Calculations on GaAl2P2Sb (space group I-4m2) with PET-OMat-S (machine-learned potential) yield a frequency of the lowest Γ-point optical mode (negative values denote imaginary frequencies) of 73.93 cm-1, a Tr(κL)/3 at room temperature of 22.51 W m-1 K-1, a lattice thermal conductivity perpendicular to the c axis at room temperature of 26.61 W m-1 K-1 and an average lattice thermal conductivity of the isotopically pure crystal at room temperature of 23.08 W m-1 K-1.